Calculated properties

At the PET-OMat-S (machine-learned potential) level, InSn4AuSb4 (space group P2) shows a mean atomic volume of 28.0 Å³/atom.

At the MACE-MPA-0+D3(BJ) (machine-learned potential) level, tetragonal CHN (pressure: 4 GPa) shows a mean atomic volume of 9.1 Å³/atom.